Calculated properties

GaN in P63mc, B on Ga's site at the threading mixed (a+c) dislocation, Burgers vector 1/3⟨11-23⟩, line along [0001], glide plane (1-100), lowest core structure found, one defect per 10.4 Å of line by dielectric-dependent r²SCAN hybrid on r²SCAN geometries (remark: the same calculation in r2SCAN missed its lab check in Si; may not be converged with the cell's size) → binding energy to the dislocation (positive if they attract, charge 0) 2.77 eV
W (tungsten) in Im-3m, S_W at the 1/2⟨111⟩ edge dislocation, Burgers vector b = 1/2⟨111⟩, ξ = ⟨112⟩, glide on (110), linear defect density of 1 per 7.7 Å by PBEsol (remark: the same calculation in r2SCAN missed its lab check) → binding energy to the dislocation (positive if they attract) 2.16 eV
GaAs (gallium arsenide) in F-43m, O substituting for As at the Ga core of a 30° Shockley partial, Burgers vector 1/6⟨112⟩, line along ⟨110⟩, glide plane (111), core structure: glide set, with its core atoms paired along the line, one defect per 16.0 Å of line by r2SCAN (remark: this method missed its lab check in Si) → binding energy to the dislocation (positive if they attract, charge 0) 0.86 eV
SiC (silicon carbide) in P63mc, C interstitial at the C-core 30° basal Shockley partial dislocation, 4H polytype, Burgers vector 1/3⟨1-100⟩, line along ⟨11-20⟩, glide plane (0001), core structure: glide set, with its core atoms paired along the line, one defect per 12.3 Å of line by dielectric-dependent r²SCAN hybrid on r²SCAN geometries (remark: the same calculation in r2SCAN missed its lab check in Si; the core shifts or is rebuilt, so it depends on the defects' spacing) → binding energy to the dislocation (positive if they attract, charge 0) 4.80 eV
Mo (molybdenum) in Im-3m, Mo vacancy at the 1/2⟨111⟩ 71° mixed dislocation, Burgers vector b = 1/2⟨111⟩, ξ = ⟨111⟩, glide on (110), linear defect density of 1 per 8.1 Å by r²SCAN on PBEsol geometries (remark: this method missed its lab check in other metals) → binding energy to the dislocation (positive if they attract) 2.05 eV
Ge (germanium) in Fd-3m, F interstitial at the 30° Shockley partial dislocation, Burgers vector 1/6⟨112⟩, line along ⟨110⟩, glide plane (111), core structure: glide set, with its core atoms paired along the line, one defect per 16.1 Å of line by HSE06 on r²SCAN geometries (remark: the same calculation in r2SCAN missed its lab check in Si; an electronic state is unsure) → binding energy to the dislocation (positive if they attract, charge -1) 0.74 eV
Cu (copper) in Fm-3m, O_i at the pure edge dislocation, b = (1/2)⟨110⟩,, Burgers vector b = 1/2⟨110⟩, ξ = ⟨112⟩, glide on (111), linear defect density of 1 per 8.7 Å by PBEsol (remark: the same calculation in r2SCAN missed its lab check) → binding energy to the dislocation (positive if they attract) 0.60 eV
Rh in Fm-3m, Hf on Rh's site at the 1/2⟨110⟩ 60° dislocation, Burgers vector 1/2⟨110⟩, line along ⟨110⟩, glide plane (111), one defect per 8.0 Å of line by PBEsol (remark: the same calculation in r2SCAN missed its lab check in other metals) → binding energy to the dislocation (positive if they attract) 0.70 eV